Simulation summary

- thermal ALD of PtSi on Si-terminated PtSi(011) (axes b < a < c) from PtF6, then Si3H8, doses: 10 Pa for 2 s then 100 Pa for 10 s, with 5 s purges: a mean-field microkinetic model on RPBE//rev-vdW-DF2 (worse than guessing on published processes) (remark: this model missed its lab check; some by-products' volatility is assumed; saturation is unsure, as dense layers rebuild the surface; self-limited growth, off the film's composition; not yet steady) net Pt loading per cycle at T = 400 °C 0.26 atoms/nm², net Si loading per cycle at T = 400 °C 0.064 atoms/nm²